Crystal & Case & Functional & Remark & 0 K thermochemical threshold energy [eV] \\
\hline
the gas-phase dissociative electron attachment e⁻ + SnCl2(py) → SnCl(py) + Cl⁻ & py: pyridine & ωB97M-V//ωB97X-D3(BJ) & not checked against measurements & 0.54 \\
dissociative attachment process e + IrO(OH)2 → O + Ir(OH)2⁻ in the gas phase & - & PBE0-D3(BJ)//ωB97X-D3(BJ) & not checked against measurements & 2.97 \\
e + MoO2F2 → F + MoO2F+ + 2e (dissociative ionization, gas phase) & - & CCSD(T)//ωB97X-D3(BJ) & not checked against measurements; some of this molecule's thresholds have a large triples correction & 15.11 \\
electron-impact dissociative attachment of PtO2 gas forming PtO and O⁻ & - & PBE0-D3(BJ)//ωB97X-D3(BJ) & not checked against measurements & 3.10 \\
e + ClCN → N + CCl+ + 2e (dissociative ionization, gas phase) & parent molecule: cyanogen chloride & B2GP-PLYP-D3(BJ)//ωB97X-D3(BJ) & this method's mean absolute error is over its lab check's limit & 16.80 \\
gas-phase dissociative ionization e⁻ + SiEt(NMe2) → SiEt⁺ + NMe2 + 2 e⁻ & - & PBE0-D3(BJ)//ωB97X-D3(BJ) & not checked against measurements & 10.65 \\
the gas-phase ion-pair formation e⁻ + InH3(OH2) → InH3⁻ + H2O⁺ + e⁻ & - & CCSD(T)//ωB97X-D3(BJ) & not checked against measurements & 12.41 \\
gas-phase ion-pair dissociation e⁻ + NiHBr → NiBr⁺ + H⁻ + e⁻ & - & CCSD(T)//ωB97X-D3(BJ) & not checked against measurements; a ground state's spin is unsure & 10.65 \\
gas-phase dissociative ionization e⁻ + BCl2(Me-amd) → BCl(Me-amd) + Cl⁺ + 2 e⁻ & Me-amd: N,N'-dimethylacetamidinato & r2SCAN-D4//ωB97X-D3(BJ) & not checked against measurements & 17.38 \\
gas-phase dissociative ionization e⁻ + Ti(NMe2)4 → Ti(NMe2)3 + NMe2⁺ + 2 e⁻ & - & B2GP-PLYP-D3(BJ)//ωB97X-D3(BJ) & not checked against measurements; a ground state's spin is unsure; the ion is taken intact, though it has a lower isomer & 12.45 \\
process e⁻ + Se(CF3)2 → Se(CF3) + CF3⁻ (dissociative attachment, gas phase) & - & r2SCAN-D4//ωB97X-D3(BJ) & not checked against measurements & 1.07 \\
the gas-phase dissociative electron attachment e⁻ + InCl(NMe2)2 → InCl(NMe2) + NMe2⁻ & - & PBE0-D3(BJ)//ωB97X-D3(BJ) & not checked against measurements & 1.60 \\
gas-phase dissociative ionization e⁻ + CoCp(PH3) → Co(PH3)⁺ + Cp + 2 e⁻ & - & PBE0-D3(BJ)//ωB97X-D3(BJ) & not checked against measurements & 9.65 \\
electron-impact dissociative attachment of SiHFCl2 gas forming SiFCl2 and H⁻ & - & CCSD(T)//ωB97X-D3(BJ) & not checked against measurements & 3.33 \\
the gas-phase ion-pair formation e⁻ + TaH2F → TaHF⁺ + H⁻ + e⁻ & - & r2SCAN-D4//ωB97X-D3(BJ) & not checked against measurements & 10.16 \\
gas-phase dissociative ionization e⁻ + SiCl3(NMe2) → SiCl2(NMe2) + Cl⁺ + 2 e⁻ & - & ωB97M-V//ωB97X-D3(BJ) & not checked against measurements & 17.79 \\
gas-phase ion-pair formation e⁻ + GaMe3(PH3) → GaMe2(PH3)⁺ + CH3⁻ + e⁻ & - & B2GP-PLYP-D3(BJ)//ωB97X-D3(BJ) & not checked against measurements & 8.39 \\
gas-phase dissociative ionization e⁻ + PH2(SiMe3) → PH(SiMe3)⁺ (rearranged) + H + 2 e⁻ & - & ωB97M-V//ωB97X-D3(BJ) & not checked against measurements & 10.54 \\
reaction WO(NH2)2(g) + e⁻ → WO(NH2)⁻(g) + NH2(g) & - & ωB97M-V//ωB97X-D3(BJ) & not checked against measurements; a ground state's spin is unsure & 3.32 \\
gas-phase ion-pair dissociation e⁻ + SiH3(NC4H8) → SiH2(NC4H8)⁺ + H⁻ + e⁻ & ligand: pyrrolidino & CCSD(T)//ωB97X-D3(BJ) & not checked against measurements & 9.17 \\
the gas-phase dissociative electron attachment e⁻ + GeH2(CO) → GeH(CO)⁻ + H & - & PBE0-D3(BJ)//ωB97X-D3(BJ) & not checked against measurements & 1.28 \\
gas-phase dissociative ionization e⁻ + NEt → CH3CHN + H⁺ + 2 e⁻ & parent molecule: ethylnitrene & CCSD(T)//ωB97X-D3(BJ) & not checked against measurements & 14.85 \\
dissociative ionization of gaseous C3H6 into CH3CCH2 + H⁺ + 2 e⁻ by electron impact & parent molecule: propene & PBE0-D3(BJ)//ωB97X-D3(BJ) & - & 18.03 \\
gas-phase dissociative ionization e⁻ + Mo(CO)2(CNMe) → Mo(CO)(CNMe)⁺ + CO + 2 e⁻ & CNMe: methyl isocyanide & r2SCAN-D4//ωB97X-D3(BJ) & not checked against measurements & 8.78 \\